Calculated properties

compound	system	theory	remark	wave number (harmonic) [1/cm]
α-cristobalite SiO₂(101) surface with 4.9 single silanol groups per nm²	band of the O-H stretch of OH bonded to Si (the higher in wavenumber of 2 such; one mode per cell) at the reacting site before the step La-O-H* + HfCl4 → La-O-HfCl3* + HCl (earlier: LaCp3 binds at O-H and loses Cp as CpH, then H2O replaces the grafted group's Cp with OH, releasing CpH (twice)), lateral cell size 1.6 nm²	rev-vdW-DF2	such values missed their lab check in r2SCAN+rVV10; other bonds also changed, which the equation doesn't show	3708